Computed values

Crystal  Symmetry  Case  Theory  Remark  Result
low-density non-crystalline InGaZnO₄ (mass density 5.53 g/cm³)  -  O atom (bonded to 1 In, 1 Ga and 1 Zn; 2.82 Å from the defect) at an O vacancy (charge 0; the missing O was bonded to 2 In and 1 Zn; nearest metals In at 1.6 Å, In at 1.9 Å, Zn at 3.4 Å, Zn at 3.4 Å and Zn at 3.5 Å)  r2SCAN meta-GGA  such values missed their lab check; a learned potential made the glass  ¹⁷O QCC (C_Q) 5.21 MHz; asymmetry parameter η of the electric field gradient tensor 0.46
quartz (O₂Si)  P3₂21  copper on the silicon site, net spin 3 μB at charge 0 and 2 μB at charge -1  r2SCAN meta-GGA  -  mass-weighted atomic displacement between the relaxed 0 and -1 charge states 2.88 amu^½ Å; maximum atomic displacement between charge states 0 and -1 0.21 Å
the reaction Ru(CH2CHCH2)2(cod)* → Ru(CH2CHCH2)(CH2CHCH)(cod)* + H* on Ru(0001)  -  cod: 1,5-cyclooctadiene  rev-vdW-DF2  this method puts whole depositions too far uphill  reaction energy with each species adsorbed separately -2.58 eV
aminated monoclinic HfO2(001), with 3.8 bridging NH2 and 3.8 bridging OH per nm², after replacing 2.8 NH2 per nm² by F  -  1.05 nm² cell  r2SCAN+rVV10  from a provisional projection; the starting surface has a lower form  ⟨ICOHP⟩ of intact Hf–O back bonds, before modification, surface Hf sites taking up 1 added F -4.73 eV; post-modification mean ICOHP of surviving back bonds to O at surface Hf bonded to 1 added F -4.80 eV
Si  -  substitutional nickel atom, charge -2, spin 1, about C3v symmetry, nucleus: Ni with 4 Si at 2.25 to 2.26 Å, part of the defect and with the most spin  r2SCAN on HSE06 geometries  transition-metal guests' couplings missed their lab check; the orbital term is left out, and may be large  dipolar hyperfine parameter T for ⁶¹Ni (A_∥ = A_iso + 2T) 11.0 MHz